Computed values

* C2H4 + O → CH2CH + OH reaction with all species adsorbed on Rh(211): harmonic transition-state theory on RPBE//rev-vdW-DF2 common logarithm of the rate constant of the forward reaction in s⁻¹ per site, at 200 °C and unit coverages -2.9, common logarithm of the rate constant of the forward reaction in s⁻¹ per site, at 300 °C and unit coverages -0.2, common logarithm of the rate constant of the forward reaction in s⁻¹ per site, at 400 °C and unit coverages 1.6, log10(k_rev/s⁻¹) at 300 °C, per site at unit coverages -1.1
* gas-phase dissociation AlMe2(PH3) → AlMe2 + PH3: PBE0-D3(BJ)//ωB97X-D3(BJ) (remark: not checked against measurements) bond cleavage energy at 0 K 0.50 eV